Bi substituted at the Ti position in non-crystalline Ru50Ti50, site-averaged by PBEsol on r2SCAN geometries (remark: the same calculation in r2SCAN missed its lab check; a learned potential made the glass; only 1 site gave a value; sites were chosen for an easy hop of the host's atom) => Q − Q_self for the vacancy hop, with Ti as the self-diffusing atom (barrier difference less binding) -0.97 eV
Bi on Ti's site in amorphous TiSi, mean over sites by PBEsol on r2SCAN geometries (remark: not checked against measurements; a learned potential made the glass; some hops end in hardly any well; some hops differ from the host atom's; only 2 sites gave a value; sites were chosen for an easy hop of the host's atom) => Q − Q_self for the vacancy hop, with Ti as the self-diffusing atom (barrier difference less binding) -0.60 eV